DFT results

| Compound | System | Method | Remark | Adsorbate-induced VL shift vs. the surface before adsorption [eV] |
|---|---|---|---|---|
| fluorinated wurtzite-phase ZnO(101̄0) carrying 11.9 F/nm² | reacted AlMe2Cl (split into C2H6Al (on F, O and Zn) and Cl (on Zn)), areal coverage of 0.75 per square nanometer | r2SCAN on r2SCAN+rVV10 geometries | the surface is metastable, as it has a lower form; other products may be lower | -0.14 |
| α-Al₂O₃ (0001) (hydroxylated, bridging OH: 15.3 nm⁻²) | adsorbed product of the step O-H* + Zr(NEtMe)4 → O-Zr(NEtMe)3* + HNEtMe, areal coverage of 0.73 per square nanometer | r2SCAN on r2SCAN+rVV10 geometries | the product may have lower forms | 0.57 |
| OH-terminated α-cristobalite SiO₂(101) bearing 4.9 single Si–OH groups per square nanometer | adsorbed product of the step O-VCl3* + H2O + H2O → O-VCl2(OH)* + HCl + H2O (earlier: VCl4 binds at O-H and loses Cl as HCl), areal coverage of 0.61 per square nanometer | r2SCAN on r2SCAN+rVV10 geometries | the product may have lower forms | 0.24 |
| OH-terminated m-ZrO₂(1̄11) (4.5 bridging OH nm⁻²) | intact adsorbed AlCl3, areal coverage of 0.75 per square nanometer | r2SCAN on r2SCAN+rVV10 geometries | a bond of the surface opens | 1.13 |
| hydroxylated (1̄11) surface of monoclinic HfO₂ with 2.3 terminal and 2.3 bridging OH groups per nm² | intact adsorbed HfCp2Me2, areal coverage of 0.76 per square nanometer | r2SCAN on r2SCAN+rVV10 geometries | - | -0.91 |
| clean Ge(100)-p(2×2) with buckled dimers | adsorbed product of the step Ti(NMe2)4 → Ti(NMe2)3* + NMe2*, areal coverage of 0.78 per square nanometer | r2SCAN on r2SCAN+rVV10 geometries | the product may have lower forms | -1.33 |
| fluorine-passivated Si(111) surface with one F per outermost Si atom | reacted ZrCl4 (split into Cl3FZr (with F from the slab, on F) and Cl (on Si)), areal coverage of 0.87 per square nanometer | r2SCAN on r2SCAN+rVV10 geometries | an idealized termination; other products may be lower | -0.08 |